surface reaction CH3N(C)CH2CH2NCH_ads → CH3N(C)CH2CH2N_ads + CH_ads at the Al/Ni-terminated (110) surface of NiAl | r2SCAN+rVV10//rev-vdW-DF2 (remark: the same calculation in rev-vdW-DF2 missed its lab check) | activation barrier relative to the adsorbed reactant: 1.00 eV
a-InGaZnO4 cooled at a rate of 3 × 10¹² K/s, O atom (bonded to 2 In and 1 Ga at 1.80 to 2.31 Å), defect-free, quenched sample 1 | r2SCAN with semicore states (remark: such values missed their lab check; a learned potential made the glass) | ¹⁷O quadrupolar coupling constant C_Q: 3.62 MHz
amorphous Ga-Zn-O (Ga:Zn = 1:5) containing one interstitial O2 molecule, charge 0, as a triplet O2 molecule, with O bonded to no metal, and O bonded to Zn at 2.46 Å | r2SCAN (remark: a learned potential made the glass) | length of the O-O bond: 1.213 angstrom | highest harmonic wavenumber of the defect with the host atoms frozen: 1506 cm⁻¹ | avg. Bader charge per atom of that O: -0.07 e
β-Si3N4(0001) bearing 6.0 NH2 groups and 6.0 NH groups per nm², reaction N-H* + Mo(NtBu)2(NMe2)2 → N-Mo(NtBu)2(NMe2)* + HNMe2 (first ligand exchange), 1.50 nm² cell | transition-state theory on ωB97M-V//r2SCAN+rVV10 (remark: r2SCAN+rVV10 missed its lab check on barriers) | log10(k/s⁻¹) from the adsorbed state at 100 °C: 1.0 | log10(k/s⁻¹) from the adsorbed state at 200 °C: 3.4 | log10(k/s⁻¹) from the adsorbed state at 300 °C: 4.9 | log10(k/s⁻¹) from the adsorbed state at 400 °C: 6.0
gaseous GeClI3, name: chlorotriiodogermane | binary-encounter-Bethe (BEB) theory on Hartree-Fock orbitals with an ωB97M-V threshold (remark: not checked against measurements) | electron-impact total ionization cross section (TICS) at 70 eV: 20.4 Å² | electron-impact total ionization cross section (TICS) at 100 eV: 18.8 Å² | electron-impact total ionization cross section (TICS) at 200 eV: 13.8 Å² | electron-impact total ionization cross section (TICS) at 500 eV: 7.57 Å² | electron-impact total ionization cross section (TICS) at 1000 eV: 4.47 Å²
cubic silicon carbide (SiC) in #216, CTB on (111), a rotation twin, under 2% compressive biaxial strain in the plane | LDA on r2SCAN geometries | potential energy offset for electrons across the fault, cation-face side minus anion-face side: 0.103 eV
c-indium oxide, point defect Mg_In, C2-symmetric In site, charge -1, no free-carrier scattering, 1e20 defects/cm³ | HSE06 (partly with r2SCAN force constants) + T-matrix and Boltzmann transport (remark: the same calculation in r2SCAN missed its lab check on dopants that give free carriers) | mean phonon-defect scattering rate τ⁻¹ at 0.5 THz from the mass perturbation V_M alone: 0.0089 ns⁻¹ | mean phonon-defect scattering rate τ⁻¹ at 1 THz from the mass perturbation V_M alone: 0.13 ns⁻¹ | mean phonon-defect scattering rate τ⁻¹ at 1.5 THz from the mass perturbation V_M alone: 0.63 ns⁻¹ | mean phonon-defect scattering rate τ⁻¹ at 2 THz from the mass perturbation V_M alone: 1.9 ns⁻¹ | mean phonon-defect scattering rate τ⁻¹ at 3 THz from the mass perturbation V_M alone: 9.1 ns⁻¹ | mean phonon-defect scattering rate τ⁻¹ at 4 THz from the mass perturbation V_M alone: 32 ns⁻¹
interstitial F in amorphous In-Ga-Zn oxide (In:Ga:Zn = 2:1:2), at a site where it rests at charge -1 as a fluoride ion, with F bonded to Zn at 2.06 Å, Zn at 2.09 Å, In at 2.37 Å, Fermi level at the conduction band minimum, against ½F2 | HSE06 (relaxed in HSE06) (remark: a learned potential made the glass; not checked against measurements; one site in one model) | E_f (q = -1): -2.86 eV
wurtzite GaN with Sc on 33.3% of the cation sites, (0001) film at +1% biaxial strain, one quasi-random Ga32Sc16N48 cell | LDA (remark: not checked against measurements) | longitudinal acoustic velocity along c (open circuit): 6.85 km/s
bare C54-TiSi2(001), bis(acetylacetonato)dicarbonylruthenium adsorbed, 1.57 nm² cell | r2SCAN+rVV10 (remark: a lower, reacted state exists; includes a rearrangement of the surface; the adsorbed molecule has a nearly broken bond; the slab has a lower form) | shortest distance from the molecule's O to the surface's Si: 1.69 angstrom | shortest distance from the molecule's O to the surface's Ti: 1.96 angstrom | shortest distance from the molecule's C to the surface's Si: 1.95 angstrom | max. Δd/d_0 of the molecule's Ru-O bonds on adsorption: 92 % | q_Bader of the adsorbed molecule: -3.20 e
gas-phase reaction Mn(Me-amd)2 → Mn(Me-amd) + Me-amd, Me-amd: N,N'-dimethylacetamidinato | PBE0-D3(BJ) (remark: not checked against measurements) | BDE_298: 364.9 kJ/mol | entropy of reaction at 298 K and 1 bar: 185 J/(mol K)
Sm-doped tetragonal (P42/nmc) ZrO2 with Sm on 6.25% of cation sites and compensating vacancies on 1.56% of O sites, stress-free, one quasi-random Zr30Sm2O63 cell | PBEsol (remark: the same calculation in r2SCAN+rVV10 missed its lab check) | energy relative to the polar o-phase (Pca2_1): -2.5 meV per formula unit
interstitial C at the coincidence interface of RuAl(110) with Si-terminated 3C-SiC(111), one solute atom per 1.64 nm², matched at 13:20 surface cells, rotated by 16.1°, SiC strained by 0.8% and -1.3% | r2SCAN (remark: this method missed its lab check; an idealized interface, with no sites tried inside the SiC; the host has moments that may be an artifact) | Rice-Wang change in work of separation per solute atom, solute on the RuAl fracture surface (negative if embrittling): -0.87 eV | ΔW_sep (solute on the RuAl fracture surface): -0.09 J m-2
nitrogen incorporated in place of oxygen in an amorphous In-Zn-O network (In-to-Zn ratio of 1 to 2), at an O site originally bonded to Zn at 2.00 Å, In at 2.08 Å, Zn at 2.09 Å, In at 2.09 Å | HSE06 (relaxed in HSE06) (remark: a learned potential made the glass; not checked against measurements, and a related check on crystals missed; one site in one model; may include the glass's own relaxation; includes a lasting rearrangement of the glass) | trap depth E_c − E_t (0/+1): 0.07 eV | trap depth E_c − E_t (-1/0): 0.64 eV | trap level E_t − E_v (0/+1): 2.07 eV | trap level E_t − E_v (-1/0): 1.49 eV
calcium- and zirconium-codoped wurtzite AlN, with 25% and 25% of cation sites occupied, respectively, stress-free, one quasi-random Al24Ca12Zr12N48 cell, lowest unconstrained path found for polarization reversal in 48 formula units | PBEsol (remark: not checked against measurements) | polarisation switching barrier: 26.0 meV per formula unit
a CuInP2S6-type monolayer of CuInP2S6, at +4% biaxial strain, relaxed from a polar start, dipole pointing up | PBEsol (remark: not checked against measurements) | vacuum-aligned VBM (upper-side vacuum): -5.945 eV | CBM energy referenced to the top-surface vacuum level: -4.645 eV